Computed values

OFR2 predicts that BaSrCaMg in Pm (2 + 2 superlattice) has a DOS near EF (about ±0.4 eV) of 1.162 states/eV per atom.
PBEsol predicts that tetragonal TaNbAu8Ag2 in #123 (1/1 superlattice) has a DOS near EF (about ±0.4 eV) of 0.465 states/eV per atom.
r2SCAN+D4 gives monoclinic BaSrCu2Si4 in #12 (2/2 superlattice) a DOS near EF (about ±0.4 eV) of 0.360 states/eV per atom.
HSE06 gives InGaAl2Sb2As2 in P222 (2 + 2 superlattice) a DOS near EF (about ±0.4 eV) of 0.294 states/eV per atom.
TM gives orthorhombic Sc6SiGeS4 in #59 (2/2 superlattice) a DOS near EF (about ±0.4 eV) of 0.323 states/eV per atom.
rMGGAC gives tetragonal PdPtSi in #129 (1/1 superlattice) a DOS near EF (about ±0.4 eV) of 0.308 states/eV per atom.
r2SCAN gives hexagonal close-packed ruthenium a DOS near EF (about ±0.4 eV) of 0.794 states/eV per atom.
HSE06 gives tetragonal ordered InSe0.5S0.5 in #129 (2/2 superlattice) a DOS near EF (about ±0.4 eV) of 0.382 states/eV per atom.
SCAN gives hexagonal ScSe (scandium monoselenide) in #194 a DOS near EF (about ±0.4 eV) of 0.502 states/eV per atom.
SG4 predicts that orthorhombic Pd2AlCu in #51 (4/4 superlattice) has a DOS near EF (about ±0.4 eV) of 0.377 states/eV per atom.
LDA gives orthorhombic CoSi (cobalt monosilicide) in #62 a DOS near EF (about ±0.4 eV) of 0.543 states/eV per atom.
PBEsol predicts that rhombohedral VCo2Si3 in #160 has a DOS near EF (about ±0.4 eV) of 0.498 states/eV per atom.
rMS-RPBEl gives orthorhombic BeCu2SiSe4 in #38 a DOS near EF (about ±0.4 eV) of 0.159 states/eV per atom.
PBEsol predicts that IrGe in Pnma has a DOS near EF (about ±0.4 eV) of 0.530 states/eV per atom.
TPSS predicts that ZrPdPtSiGe in C222 (1 + 1 superlattice) has a DOS near EF (about ±0.4 eV) of 0.552 states/eV per atom.
BEEF-vdW gives monoclinic Hf8VMo in #10 (1/1 superlattice) a DOS near EF (about ±0.4 eV) of 1.071 states/eV per atom, a spin polarisation near the Fermi level of -8.35 % and a max. atomic spin moment ms of 1.525 μ_B.
r2SCAN predicts that tetragonal Am2O2BrCl in #99 (1/1 superlattice) (remark: doubtful) has a DOS near EF (about ±0.4 eV) of 0.779 states/eV per atom and a spin polarisation near the Fermi level of 100 %.
r2SCAN gives tetragonal TaRh in #123 a DOS near EF (about ±0.4 eV) of 0.743 states/eV per atom.
HSE06 predicts that TaSi2 in Pnma has a DOS near EF (about ±0.4 eV) of 0.282 states/eV per atom.
WC gives CaLaCu2Si4 in Amm2 a DOS near EF (about ±0.4 eV) of 0.318 states/eV per atom.
AM05 gives Ag4SbBi in F-43m a DOS near EF (about ±0.4 eV) of 0.365 states/eV per atom.
mBEEF predicts that trigonal NaTiS2 (sodium titanium disulfide) in #164 has a DOS near EF (about ±0.4 eV) of 0.576 states/eV per atom.
optB88-vdW gives YLu in P-6m2 (3 + 3 superlattice) a DOS near EF (about ±0.4 eV) of 1.629 states/eV per atom.
r2SCAN gives cubic ordered Fe3Si0.5Ge0.5 in #200 (1/1 superlattice) a DOS near EF (about ±0.4 eV) of 0.435 states/eV per atom, a spin polarisation near the Fermi level of -29.57 %, a GH of 82.05 GPa, a VRH Young's modulus of 212.0 GPa, a highest Γ-point phonon frequency of the simulation cell of 375.8 cm^-1 and a max. atomic spin moment ms of 2.754 μ_B.
OFR2 gives PdPtGe in P63mc a DOS near EF (about ±0.4 eV) of 0.334 states/eV per atom.
r2SCAN gives tetragonal MnFeNi4Ga2 in #123 a DOS near EF (about ±0.4 eV) of 0.487 states/eV per atom, a spin polarisation near the Fermi level of -31.53 % and a max. atomic spin moment ms of 3.734 μ_B.
r2SCAN+D3(BJ) gives monoclinic ordered Nb2Se1.5S1.5 in #6 (1/1 superlattice) (remark: doubtful: the cell's symmetry or starting geometry may have kept it from a lower structure) a DOS near EF (about ±0.4 eV) of 0.462 states/eV per atom.
r2SCAN predicts that SnAu in P6/mmm (3 + 3 superlattice) has a DOS near EF (about ±0.4 eV) of 0.424 states/eV per atom.
LAK predicts that orthorhombic ordered Zr0.5Hf0.5Si in #31 has a DOS near EF (about ±0.4 eV) of 0.261 states/eV per atom.
r2SCAN+SOC gives orthorhombic Ca4Pt4ZnCd in #59 (2/2 superlattice) a DOS near EF (about ±0.4 eV) of 0.375 states/eV per atom.
LDA gives Ti2GaC MAX phase in P63/mmc a DOS near EF (about ±0.4 eV) of 0.401 states/eV per atom.
rev-vdW-DF2 predicts that TaSeS in R-3m (2 + 2 superlattice) has a DOS near EF (about ±0.4 eV) of 0.488 states/eV per atom.